DFT results

- Pd5NiGeSi2 (Amm2), (010) surface, 22.5 Å film: r²SCAN γ$_{surf}$ 1.51 J/m2
- IrRhNi2 (I-4m2), (100) surface, 5.4 Å film: SevenNet-0 (machine-learned potential) γ$_{surf}$ 2.27 J/m2
- LiBa2CuP2 (P-6m2), (11-20) surface, 6.4 Å film: r²SCAN γ$_{surf}$ 0.78 J/m2
- intermetallic MnAl$_{2}$ (010) (Fddd, #70), 5.9 Å thick: GGA-PBEsol γ$_{surf}$ 2.21 J/m2
- YTaN$_{2}$O (110) (Pmc2$_{1}$, #26), 9.0 Å thick: HSE γ$_{surf}$ 2.02 J/m2
- RhAuCuZn (F-43m), (110) surface, 10.6 Å film: PET-OMAD-S (machine-learned potential) γ$_{surf}$ 1.48 J/m2
- intermetallic Sc$_{5}$Ru$_{4}$Au (110) (P4/mmm, #123), 9.1 Å thick: HSE (remark: doubtful: it includes the strain energy of another functional's geometry) γ$_{surf}$ 1.97 J/m2
- Hf2TiIrO8 (Cmm2), (010) surface, 10.1 Å film: HSE (remark: doubtful: it includes the strain energy of another functional's geometry) γ$_{surf}$ 1.05 J/m2
- Cs$_{2}$TiBr$_{5}$I (100) (I4mm, #107), 15.3 Å thick: HSE γ$_{surf}$ 0.07 J/m2
- CaMgS2 (Cmcm), (001) surface, 13.7 Å film: GGA-PBEsol γ$_{surf}$ 0.36 J/m2
- TiNbMo2N4 (P-6m2), (11-20) surface, 5.7 Å film: HISS (remark: doubtful: it includes the strain energy of another functional's geometry) γ$_{surf}$ 2.61 J/m2
- Zr3Ir2AuAl3 (P-62m), (10-10) surface, 12.6 Å film: GGA-PBEsol γ$_{surf}$ 2.27 J/m2
- intermetallic Ca$_{2}$Cu$_{3}$ (10$\bar{1}$0) (P$\bar{3}$m1, #164), 10.6 Å thick: HSE (remark: doubtful: it includes the strain energy of another functional's geometry) γ$_{surf}$ 0.92 J/m2
- intermetallic ZnSn$_{2}$Bi (11$\bar{2}$0) (R3m, #160), 4.4 Å thick: DFT-LDA (remark: doubtful: it includes the strain energy of another functional's geometry) γ$_{surf}$ 0.51 J/m2
- intermetallic Zr$_{5}$Ga$_{3}$ (101) (I4/mcm, #140), 7.2 Å thick: GGA-PBEsol γ$_{surf}$ 1.85 J/m2
- intermetallic TiTa$_{2}$Mo (010) (Immm, #71), 4.6 Å thick: PET-MAD-S 1.6 (machine-learned potential) γ$_{surf}$ 2.53 J/m2
- intermetallic Nb$_{3}$V$_{4}$Sn$_{2}$ (11$\bar{2}$0) (P$\bar{3}$m1, #164), 6.7 Å thick: DFT-LDA (remark: doubtful: it includes the strain energy of another functional's geometry) γ$_{surf}$ 2.37 J/m2
- intermetallic UBi$_{2}$ (100) (P4/nmm, #129), 4.4 Å thick: r²SCAN (remark: not the ground state; doubtful: it includes the strain energy of another functional's geometry) γ$_{surf}$ 0.62 J/m2
- intermetallic Cu$_{6}$Zn$_{5}$Al (010) (Cmmm, #65), 12.6 Å thick: HSE (remark: doubtful: it includes the strain energy of another functional's geometry) γ$_{surf}$ 1.22 J/m2
- BiTeS (010) (C2/m, #12), 8.5 Å thick: r²SCAN (remark: doubtful: it includes the strain energy of another functional's geometry) γ$_{surf}$ 0.33 J/m2
- intermetallic MnPt$_{6}$Ni$_{5}$ (001) (P2/m, #10), 6.5 Å thick: r²SCAN (remark: doubtful: it includes the strain energy of another functional's geometry) γ$_{surf}$ 1.71 J/m2
- ScHf$_{2}$N$_{3}$ (scandium hafnium nitride) (P$\bar{3}$m1, #164), (11$\bar{2}$0) face, 9.5 Å thick: HSE (remark: doubtful: it includes the strain energy of another functional's geometry) γ$_{surf}$ 3.00 J/m2
- intermetallic TaPd (110) (P4/nmm, #129), 4.6 Å thick: r²SCAN+SOC (remark: doubtful: it includes the strain energy of another functional's geometry) γ$_{surf}$ 2.20 J/m2
- Zn$_{2}$GaNO$_{2}$ (100) (Cmc2$_{1}$, #36), 4.8 Å thick: r²SCAN+D4 γ$_{surf}$ 1.19 J/m2